Calculated properties

crystal; space group; system; method; remark; result
an O vacancy with added S near the interface of amorphous Al2O3 on amorphous InGaZn4O7; -; 0.2 Å into the amorphous Al2O3 from interface 1; r²SCAN; "one site in one model; a nearby site is lower; a lower state of another sort isn't counted; a lower structure may be missing; not checked against measurements"; "binding energy of S relative to a free S atom (positive if bound), charge state +2 before and after binding 2.26 eV; binding energy with respect to atomic S (positive = exothermic binding) at EF = EV of amorphous InGaZn4O7 2.26 eV; sulfur binding energy (positive when bound, relative to the free atom) for a midgap Fermi level in amorphous InGaZn4O7 2.82 eV; binding energy of S relative to a free S atom (positive if bound), Fermi level at the CBM of amorphous InGaZn4O7 4.14 eV"
adsorbed layer of Ta atoms on Al-terminated Al3Ta(110); -; 1.4 nm² cell; optB88-vdW//rev-vdW-DF2; not checked against measurements; "mean energy of formation per adsorbate from Ta(s) at 0.7 per nm² 2.14 eV; mean energy of formation per adsorbate from Ta(s) at 17.2 per nm² 0.64 eV"
addition reaction MoO2Cl2 + Si2H6 → MoO(SiH3O)(SiH3)Cl2 in the gas phase; -; -; ωB97X-D3(BJ); -; "S(products) − S(reactants) at 298 K and 1 bar -151.4 J/(mol K); ΣZPE(products) − ΣZPE(reactants) 9.0 kJ mol⁻¹"
gas-phase reaction e + BrF → F⁺ + Br + 2e; -; -; CCSD(T)//ωB97X-D3(BJ); not checked against measurements; thermochemical threshold at 0 K 19.82 eV
gas-phase silylation Cu(iPr-amd) + SiH4 → Cu(SiH3) + HiPr-amd; -; HiPr-amd: N,N'-diisopropylacetamidine, iPr-amd: N,N'-diisopropylacetamidinate; ωB97M-V//ωB97X-D3(BJ); -; "Eckart κ(T) for the highest transition state at T = 100 °C 1.4; Eckart κ(T) for the highest transition state at T = 200 °C 1.3; Eckart κ(T) for the highest transition state at T = 300 °C 1.2; Eckart κ(T) for the highest transition state at T = 400 °C 1.2"
gas-phase dissociative electron attachment e⁻ + CF3COF → CF3 + FCO⁻ (much stretched); -; parent molecule: trifluoroacetyl fluoride; PBE0-D3(BJ)//ωB97X-D3(BJ); not checked against measurements; thermochemical threshold at 0 K 1.63 eV
amorphous indium-zinc oxide (1:1 In:Zn); -; "H atom (neighbours In at 1.80 Å (which has 4 O), In at 1.82 Å (5 O); nearest O at 2.53 and 2.58 Å; H at 2.25 Å) at an O vacancy holding two H (charge 0; as two H on metals; the missing O was bonded to 4 In; nearest metals In at 2.1 Å, In at 2.2 Å, In at 2.2 Å, In at 2.3 Å and Zn at 3.5 Å)"; LAK on r2SCAN geometries; "such values missed their lab check, which had only other elements; a learned potential made the glass"; "C_Q(²H) 0.094 MHz; electric-field-gradient (EFG) asymmetry η 0.01"
amorphous indium-gallium oxide (2:1 In:Ga); -; "In atom (with a share of the trapped electrons; neighbours O at 2.17, 2.18 and 2.19 Å; nearest metal In at 2.90 Å; 3.46 Å from the defect) at interstitial H (charge -1; as a hydroxyl; nearest metals Ga at 2.4 Å, In at 2.6 Å, In at 2.6 Å, Ga at 2.8 Å and In at 2.9 Å)"; HSE06 on r2SCAN geometries; "such values missed their lab check, which had only other elements; a learned potential made the glass; metals trap two of the electrons, and in HSE06 such forms are almost never as stable as charge +1"; "¹¹⁵In NMR quadrupolar coupling parameter C_Q -349 MHz; electric-field-gradient (EFG) asymmetry η 0.42"
alpha-quartz SiO2; -; Si-site Ga, charge +1, spin 1, about C1 symmetry, nucleus: Si with 4 O at 1.58 to 1.69 Å, 1.69 Å from the atom with the most spin, the higher in isotropic coupling's size of 2 such; r2SCAN on HSE06 geometries; "HSE06, which gave the structure, may spread the hole too far; the isotropic part lacks core polarization"; "A_iso(²⁹Si) 15.5 MHz; anisotropic ²⁹Si hyperfine constant b (A∥ = a + 2b) -0.28 MHz"
2H-MoTe2; -; Te-site P, with the pure elements as reservoirs; r2SCAN+rVV10 with HSE06 band edges; not checked against measurements; "defect formation enthalpy with the Fermi energy at midgap 0.51 eV; defect charge state q (EF at midgap) -1 e"
clean RuAl(110); -; "Si atom (in SiH; bonded to H, and to 2 Ru of the surface; one of 2 alike) of reacted Si2H6 (split into 2 × SiH (on Ru) and 4 × H (on Ru)), coverage 1.00 per nm²"; RPBE ΔSCF on r2SCAN+rVV10 geometries; "not checked against measurements; other products may be lower"; Si 2p3/2 XPS chemical shift vs. Si bonded to 3 H and Si in Si2H6 vapor with the adsorbate-free substrate's work function added -2.80 eV
TaSi2; #180; randomly distributed O interstitials, 12.2 per 100 lattice sites; r2SCAN on PBEsol geometries; the interstitials may not be on their most stable site; density of states at the Fermi level 0.29 states/(eV atom)
cubic In2O3; -; O-site N neighboring In-site Si, charge +3, spin 1/2, on the In site with 6 O at a mean 2.19 Å, about C1 symmetry; r2SCAN on HSE06 geometries; -; "total net spin on indium atoms 0.02 electrons; total net spin on nitrogen atoms 0.71 electrons; total net spin on oxygen atoms 0.28 electrons; total net spin on silicon atoms 0.00 electrons"
gaseous ReOCl2; -; name: dichlorooxorhenium; ωB97X-D3(BJ); -; "r(Re-O) 1.642 Å; central atom–ligand distance d(Re–Cl) 2.214 Å; ∠Cl–Re–Cl 122 degrees; Cl–Re–O angle 119 degrees"
In-Ga-Zn oxide (amorphous, 1:3:6 metal atomic ratio); -; "In atom (bonded to 6 O; 2.55 Å from the defect) at an O vacancy holding one H (charge -1; as H on metal; the missing O was bonded to 2 In, 1 Ga and 1 Zn; nearest metals In at 2.0 Å, Zn at 2.0 Å, Ga at 2.5 Å, In at 2.6 Å and Zn at 3.1 Å)"; r²SCAN; "such values missed their lab check, which had only other elements; a learned potential made the glass; the structure isn't a minimum in HSE06; metals trap two of the electrons, and in HSE06 such forms are almost never as stable as charge +1; includes a lasting rearrangement of the glass"; "¹¹⁵In NMR quadrupolar coupling parameter C_Q 187 MHz; electric-field-gradient (EFG) asymmetry η 0.73"
Zr2InN; P63/mmc; r2SCAN structure; HSE06 + Boltzmann transport with a constant mean free path; not checked against measurements; "three-axis-averaged transverse orbital Δρ/ρ(0) at Bℓ = 100 T nm (ℓ the mean free path) 1.6 %; three-axis-averaged transverse orbital Δρ/ρ(0) at Bℓ = 1000 T nm (ℓ the mean free path) 44 %; three-axis-averaged longitudinal orbital magnetoresistance at Bλ = 100 T·nm 0.56 %; three-axis-averaged longitudinal orbital magnetoresistance at Bλ = 1000 T·nm 11 %"
wurtzite GaN; P63mc; B on Ga's site next to interstitial H, charge +1, Cs symmetry, local vibrational mode: the highest of 13, mainly a stretch of N-H; r²SCAN; -; "harmonic frequency ω 3514 cm⁻¹; wavenumber ν̃ in the harmonic approximation for ²H on the defect's H site 2560 cm⁻¹; harmonic vibrational frequency with one ¹⁴N atom 1.01 Å from the defect's H replaced by ¹⁵N 3507 cm⁻¹"
gas-phase dissociative ionization e⁻ + TMCTS → C4H15O4Si4 (SMILES C[Si]1O[SiH](C)O[SiH](C)O[SiH](C)O1) + H⁺ + 2 e⁻; -; parent molecule: 2,4,6,8-tetramethylcyclotetrasiloxane; B2GP-PLYP-D3(BJ)//ωB97X-D3(BJ); not checked against measurements; thermochemical threshold at 0 K 17.54 eV
TaBr5 + HCOOH → Ta(HCOO)Br4 + HBr protolysis transition state in the gas phase; -; singlet path; ωB97X-D3(BJ); -; "modulus of the imaginary frequency ω‡ 58 cm⁻¹; sum of Hirshfeld charges on the atoms of the first reactant 0.07 e"
gaseous SiF2(OH)2; -; name: difluorodihydroxysilane; binary-encounter-Bethe (BEB) theory on Hartree-Fock orbitals with an ωB97M-V threshold; not checked against measurements; "total electron ionization cross section at 200 eV 6.50 Å²; total electron ionization cross section at 500 eV 4.23 Å²; total electron ionization cross section at 1000 eV 2.68 Å²"
free-standing ZrO2 slab (parent phase: polar orthorhombic Pca21, orientation: (101), cation layers: 8); -; polar axis c, at +1.5% biaxial strain, with 1 × (OH⁻ added on the positive face and H⁺ added on the negative face) per 38 Å² cell; r2SCAN+rVV10; not checked against measurements; "separation of cation layers 1 and 2 (layer 1 at the face with positive polarization charge) 1.388 Å; separation of cation layers 2 and 3 (layer 1 at the face with positive polarization charge) 1.972 Å; separation of cation layers 3 and 4 (layer 1 at the face with positive polarization charge) 1.760 Å; separation of cation layers 4 and 5 (layer 1 at the face with positive polarization charge) 1.839 Å; separation of cation layers 5 and 6 (layer 1 at the face with positive polarization charge) 1.768 Å; separation of cation layers 6 and 7 (layer 1 at the face with positive polarization charge) 1.912 Å"
solid GaF3; R-3c; etch reaction GaF3(s) + 3 CH3OH(g) → Ga(OCH3)3(g) + 3 HF(g); rev-vdW-DF2//r2SCAN+rVV10; only r2SCAN+rVV10 has a lab check's verdict; overall reaction energy per atom removed 2.95 eV
1T-PtSe2 bilayer in the AA (AbC AbC) configuration; -; sites lettered from the bottom, anions in capitals; optB86b-vdW; not checked against measurements; "Ev vs. top-surface vacuum level -5.077 eV; CBM energy referenced to the top-surface vacuum level -4.767 eV"
ring-C6 adsorbed on Si-terminated CoSi2(111); -; ring-C6: a ring of bare carbon atoms; rev-vdW-DF2; -; "shortest C-Co distance (adsorbate C, surface Co) 2.01 Å; shortest C-Si distance (adsorbate C, surface Si) 1.83 Å; r_max(C–C), adsorbate-internal bonds 1.44 Å"
amorphous gallium-zinc oxide (5:1 Ga:Zn); -; "Ga atom (bonded to 4 O; to 5 O without the defect; 2.37 Å from the defect) at an O vacancy (charge +2; the missing O was bonded to 4 Ga; nearest metals Ga at 1.9 Å, Ga at 2.1 Å, Ga at 2.2 Å, Ga at 2.4 Å and Ga at 3.6 Å)"; HSE06 on r2SCAN geometries; "such values missed their lab check; a learned potential made the glass"; C_Q (e²qQ/h) of ⁷¹Ga 10.3 MHz
ZnGaInO4; #10; antisite Zn on the In sublattice, Ga and Zn ordered in rows, charge -1, on the In site with 6 O at 2.15 to 2.21 Å, atom: O with 1 Ga at 1.91 Å, 2 In at 2.18 to 2.20 Å and 1 Zn at 2.22 Å, 2.2 Å from the defect; HSE06 ΔSCF on r2SCAN geometries; such values missed their lab check; "O 1s binding energy shift with respect to the corresponding site in the pristine bulk -0.61 eV; O 1s core-level shift with respect to the site-averaged pristine bulk value -0.71 eV"
tetragonal (P42/nmc) ZrO2 with Ca on 9.38% of the cation sites and compensating vacancies on 4.69% of the O sites; -; stress-free, one quasi-random Zr29Ca3O61 cell; r2SCAN+rVV10; -; cell volume normalized per cation site 33.70 Å^3
pristine Ru(0001); -; "reaction [C5H6O2]H* + Ta(NMe2)5 → [C5H6O2]Ta(NMe2)4* + HNMe2 (Ta(NMe2)5 = pentakis(dimethylamido)tantalum) at a full inhibitor layer of acetylacetone (enol) (bound by Hacac → C5H7O2* + ½ H2; 2.5 per nm²), less one molecule per cell,, 1.57 nm² cell, gas at 10 Pa"; transition-state theory on rev-vdW-DF2//r2SCAN+rVV10; "not checked against measurements; with estimated vibrations"; "Arrhenius activation energy of the surface reaction starting from the adsorbed state at 250 °C 0.40 eV; log10 of the rate constant from the adsorbed state in s⁻¹ at 250 °C 5.2; log10 of the reverse rate constant in s⁻¹ at 250 °C 5.4; activation energy from the local Arrhenius slope for gaseous product desorption at 250 °C 0.81 eV; common logarithm of k_des in s⁻¹ for the volatile product at 250 °C 9.3; log10 γ (γ = reaction probability per collision) at 250 °C -6.6"
TaN; P-6m2; WC-type structure, in biaxial tension in (10-10), equal strains in the plane, free along its normal; r²SCAN; -; "E_strain at 0.8% biaxial strain 3.4 meV/atom; E_strain at 2% biaxial strain 21.0 meV/atom; E_strain at 4% biaxial strain 80.5 meV/atom; E_strain at 6% biaxial strain 172.5 meV/atom; E_strain at 8% biaxial strain 291.0 meV/atom; E_strain at 10% biaxial strain 430.4 meV/atom"
amorphous TaN with one Ta atom replaced by Bi; -; mean over sites; PBEsol on r2SCAN geometries; "not checked against measurements; a learned potential made the glass; some hops differ from the host atom's; only 2 sites gave a value; sites were chosen for an easy hop of the host's atom"; binding energy with an adjacent tantalum vacancy, positive when binding is favorable 2.26 eV
addition reaction MoOCl4 + HI → Mo(OH)Cl4I in the gas phase; -; -; transition-state theory with Eckart tunneling on CCSD(T)//ωB97X-D3(BJ); "not checked against measurements; may be far slower at low pressure; its basis overbinds saddles with such heavy atoms, so the barrier is probably too low"; "log10(k∞/cm³ molecule⁻¹ s⁻¹) at 100 °C -28.6; log10(k∞/cm³ molecule⁻¹ s⁻¹) at 200 °C -25.4; log10(k∞/cm³ molecule⁻¹ s⁻¹) at 300 °C -23.3; log10(k∞/cm³ molecule⁻¹ s⁻¹) at 400 °C -21.8"
gas-phase DI channel e⁻ + GaHCl → 2e⁻ + GaH⁺ + Cl; -; -; PBE0-D3(BJ)//ωB97X-D3(BJ); not checked against measurements; thermochemical threshold at 0 K 11.37 eV